m-HfO2, (Sc_Hf–V_O) defect complex, charge 0, spin 1/2, on the O site with 3 Hf at a mean 2.08 Å, about C1 symmetry, nucleus: O with 3 Hf at 2.10 to 2.26 Å and 1 Sc at 2.23 Å, 4.43 Å from the atom with the most spin | HSE06 | ¹⁷O principal hyperfine coupling constant (smallest in magnitude): -7.52 MHz | ¹⁷O HFC principal value Aii (second largest in magnitude): -7.72 MHz | ¹⁷O HFC principal value Aii (greatest in magnitude): -19.0 MHz | core-polarization contribution to the ¹⁷O isotropic hyperfine coupling constant: 2.40 MHz